Calculated properties

formula; space group; case; functional; computed band gap [eV]
Ba₂O₉SrTi₃; Amm2; -2.25% strain applied along the [100] axis; LDA; 2.12
IrPt; Pm3̄m; -; GGA-PBEsol; 0.00
CdPbSe₂; P4mm; -; rev-vdW-DF2; 0.00
Mo₂SeTe₃; P3m1; -; GW (G0W0 from PBE); 0.81